DFT results

At the r2SCAN+rVV10 level, trigonal GaAsO4(0001) on top of trigonal GaPO4(0001), fit 2 shows a shortest film–substrate distance of 1.83 Å.
According to r2SCAN+rVV10, I4/mmm In(101) on Pnma TaVO5(100) has a shortest film–substrate distance of 2.23 Å and an interfacial dipole shift of -1.95 eV.